CO2 [Pa-3] by r²SCAN+D3(BJ) => mh* (harmonic average over directions) 4.274 m₀, G_VRH 6.59 GPa, E_VRH 16.94 GPa, C11 21.02 GPa, C12 9.13 GPa; vs measured: Young's modulus 13.12 GPa (solid, 80 K)
MgPdAu6 [I4/mmm], (001) in-plane biaxial strain of -0.8% by LDA => mean density of states in a window of roughly ±0.2 eV centred on EF 0.306 states/eV per atom
ZrMoCrN3 [Imm2] by AM05 => mean density of states in a window of roughly ±0.2 eV centred on EF 0.604 states/eV per atom
corundum-type V2O3 [R-3c], at 6 GPa by r2SCAN => ΔV/V -2.432 %
Al2PoTe2 [Imm2] by PBEsol => formation energy per atom -0.28 eV atom⁻¹
KClF6 [R-3m], (11-20) in-plane biaxial strain of +1.6% by r2SCAN => volume per atom 15.2 A^3/atom
cubic ZrO2 [Fm-3m] by TPSS => calculated VBM–CBM gap 3.47 eV; vs measured: band gap 5.8 eV (cubic fluorite, indirect)
La2PdAs2 [P63/mmc], at p = 1 GPa by PBEsol => spectral reflectance at 589 nm 38.40 %, index of refraction n for 589 nm light 3.466, Im(ñ) at 589 nm 1.601, index of refraction n for 193 nm light 1.727, Im(ñ) at 193 nm 2.302
PdGe2 [C2/m] by r2SCAN => mean density of states in a window of roughly ±0.2 eV centred on EF 0.336 states/eV per atom
Y2ScGaN4 [C2/m] by PBEsol => lowest zone-centre optic mode frequency (negative when imaginary) -42.91 cm^-1, mean electronic dielectric constant ε∞ 10.19, n∞ (orientational average) 3.193
RuAg2Cu3 [P3m1] by vdW-DF-C09 => net magnetic moment μ 0.06 μB per atom
LaYAl2O6 [R32] by PBEsol => CBM effective mass 1.26 m₀
pyrite-type GeN2 [Pa-3], -1% uniaxial strain along [111] by GW (G0W0@r²SCAN) => calculated VBM–CBM gap 4.14 eV
Ru4PtNi [P3m1] by r²SCAN+rVV10 => mean density of states in a window of roughly ±0.2 eV centred on EF 0.933 states/eV per atom
Al3B5N5As3 [P3m1] by r²SCAN+rVV10 => density 3.974 g/cm3, average distance from each atom to its closest neighbor 1.892 Å, lattice parameter a 2.801 Å, cell parameter along the c axis 26.43 Å
MoSn3S7Te [P3m1] by HSE06 => mean density of states in a window of roughly ±0.4 eV centred on EF 0.242 states/eV per atom
Ag2ZnSiSSe3 [Cm], +2.4% biaxial strain parallel to (001), zero out-of-plane strain by PBEsol => calculated VBM–CBM gap 0.58 eV
cubic double perovskite lead scandium tantalate by MS2 (remark: doubtful: it includes the strain energy of another functional's geometry) => formation energy per atom -2.35 eV atom⁻¹
BaGd2Se3 [C2/m], (100) in-plane biaxial strain of +0.8% by r2SCAN => mean density of states in a window of roughly ±0.4 eV centred on EF 0.586 states/eV per atom, largest single-site spin moment (m_max) 7.117 Bohr magnetons, E(ε) − E(0) 1.161 meV/atom, average in-plane stress (tensile positive) 0.802 GPa
Zn3Cd5Se4Te4 [Cm] by r2SCAN => density 5.576 g/cm3, average distance from each atom to its closest neighbor 2.587 Å, lattice parameter a 15.13 Å, b-axis lattice constant 8.704 Å, cell parameter along the c axis 7.168 Å, conventional-cell β 90.00 degrees
V5W2 [R-3m] by r2SCAN => mean density of states in a window of roughly ±0.2 eV centred on EF 1.204 states/eV per atom
Ta2Rh2GaAl [P-6m2] by rev-vdW-DF2 => volume per atom 15.3 A^3/atom
Mo5Rh3Ni2 [Cm], at p = 10 GPa by PBEsol => volume per atom 13.3 A^3/atom
TiNiAgAl [F-43m] by WC => mean density of states in a window of roughly ±0.2 eV centred on EF 0.573 states/eV per atom, mean magnitude of the group velocity on the Fermi surface 2.211 10⁵ m/s